First-principles data

According to revTPSS, cubic zirconium monotelluride (ZrTe) (Fm-3m, cubic) (remark: doubtful) has a mean Fermi velocity of 5.545 10⁵ m/s.
According to r²SCAN+D4, Se (Pmma) (+2.4% biaxial strain in the (100) plane, other dimensions held) (remark: doubtful) has a mean Fermi velocity of 11.11 10⁵ m/s.
At the DFT (PBE) level, tetragonal Ru2CoNi (P4/mmm, tetragonal) (on the lattice of Fe2CoNi) (remark: doubtful) shows a mean Fermi velocity of 2.768 10⁵ m/s.
According to r2SCAN meta-GGA, cubic FeCoAgPb (F-43m, cubic) has a mean Fermi velocity of 2.766 10⁵ m/s and a largest spin moment on one atom of 3.115 μB.
At the DFT-LDA level, trigonal AsAlNSb (P3m1, trigonal) (remark: doubtful) shows a mean Fermi velocity of 5.665 10⁵ m/s.
According to DFT (PBE), Heusler FeCo2Ge has a mean Fermi velocity of 2.843 10⁵ m/s and a largest spin moment on one atom of 2.846 μB.
According to r2SCAN meta-GGA, B2 AuLi (remark: doubtful) has a mean Fermi velocity of 11.82 10⁵ m/s.
According to DFT-LDA, L12 PdCu3 (Pm-3m) (started as Pm-3m) (remark: doubtful) has a mean Fermi velocity of 6.610 10⁵ m/s.
According to DFT (PBEsol), ErNiBi (F-43m) (on the lattice of ScNiBi) has a mean Fermi velocity of 0.991 10⁵ m/s and a largest spin moment on one atom of 2.632 μB.
At the DFT (PBEsol) level, trigonal HfMoN2 (P-3m1, trigonal) (+0.75% uniaxial strain along [1-100]) (remark: doubtful) shows a mean Fermi velocity of 3.714 10⁵ m/s.
According to r2SCAN meta-GGA, monoclinic ordered TiSi0.5Ge0.5 (C2/m, monoclinic) (+2% biaxial strain in the (001) plane) (remark: doubtful) has a mean Fermi velocity of 3.776 10⁵ m/s.
According to r2SCAN meta-GGA, NiCoO2 (R-3m) has a mean Fermi velocity of 3.604 10⁵ m/s.
According to DFT (PBEsol), PdAu3 (Pm-3m) (on the lattice of NiAu3) (remark: doubtful) has a mean Fermi velocity of 9.717 10⁵ m/s.
According to DFT (PBE), orthorhombic InGaNSb (Pmm2, orthorhombic) has a mean Fermi velocity of 7.210 10⁵ m/s.
According to DFT-LDA, L12 LaPd3 (Pm-3m, cubic) has a mean Fermi velocity of 7.138 10⁵ m/s.
At the DFT (PBE) level, HoB2 (P6/mmm) (+2% biaxial strain in the (0001) plane) shows a mean Fermi velocity of 2.695 10⁵ m/s, a largest spin moment on one atom of 3.785 μB, an energy relative to the unstrained cell of 10.53 meV/atom and a mean in-plane stress, positive in tension of 6.936 GPa.
At the DFT (PBE) level, hexagonal Co2AgCu (P-6m2, hexagonal) shows a mean Fermi velocity of 3.214 10⁵ m/s, a spin polarisation near the Fermi level of -68.38 %, a largest spin moment on one atom of 1.745 μB, a Drude plasma energy (mean over directions) of 6.374 eV, a Drude plasma energy (in the basal plane) of 6.731 eV and a Drude plasma energy (along c) of 5.593 eV.
At the DFT (PBE) level, rhombohedral AlAg (R-3m, rhombohedral) (remark: doubtful) shows a mean Fermi velocity of 9.565 10⁵ m/s.
At the revPBE level, In2AuSn (P3m1) (remark: doubtful) shows a mean Fermi velocity of 8.820 10⁵ m/s.
According to optB86b-vdW, hexagonal ordered Si0.5Ge0.5 (P6_3/mmc, hexagonal) (remark: doubtful) has a mean Fermi velocity of 10.93 10⁵ m/s.
According to r2SCAN meta-GGA, trigonal Ru2PtNi (P3m1, trigonal) (-0.5% biaxial strain in the (0001) plane) has a mean Fermi velocity of 3.325 10⁵ m/s, an energy relative to the unstrained cell of 1.192 meV/atom and a mean in-plane stress, positive in tension of -2.588 GPa.
In experiments on FePd3 (Pm-3m), the ordered moment is 2.7 μB (Cu3Au type, for Fe). At the DFT (PBEsol) level, L12 FePd3 shows a mean Fermi velocity of 2.875 10⁵ m/s, a spin polarisation near the Fermi level of -48.01 % and a largest spin moment on one atom of 3.249 μB.
According to TPSS, L11 NiCu has a mean Fermi velocity of 3.664 10⁵ m/s and a largest spin moment on one atom of 0.166 μB.
According to BLYP, cubic CoFe (Pm-3m, cubic) (remark: doubtful) has a mean Fermi velocity of 3.415 10⁵ m/s.
At the PBE+D3(BJ) level, trigonal TaSbBr (P3m1, trigonal) shows a mean Fermi velocity of 5.032 10⁵ m/s.
According to DFT (PBE), CdAl (R-3m) (remark: doubtful) has a mean Fermi velocity of 13.46 10⁵ m/s.
According to LAK, NbN (Fm-3m) (remark: doubtful) has a mean Fermi velocity of 8.217 10⁵ m/s.
According to DFT (PBEsol), SbSe3 (P4/mmm) (+3.6% shear strain between [001] and [100]) (remark: doubtful) has a mean Fermi velocity of 10.55 10⁵ m/s.
According to DFT (PBE), FeCoPt (I4mm) has a mean Fermi velocity of 3.105 10⁵ m/s, a spin polarisation near the Fermi level of -64.97 % and a largest spin moment on one atom of 2.871 μB.
At the DFT (PBE) level, rock-salt CdTe (Fm-3m) (-0.5% biaxial strain in the (001) plane) shows a mean Fermi velocity of 4.969 10⁵ m/s, an energy relative to the unstrained cell of 0.384 meV/atom and a mean in-plane stress, positive in tension of -0.463 GPa.
At the PBE+D3(BJ) level, trigonal PdTeSe (P3m1, trigonal) (+3% biaxial strain in the (0001) plane) (remark: doubtful) shows a mean Fermi velocity of 5.650 10⁵ m/s.
At the WC level, cubic AuSiAs (F-43m, cubic) (remark: doubtful) shows a mean Fermi velocity of 5.707 10⁵ m/s.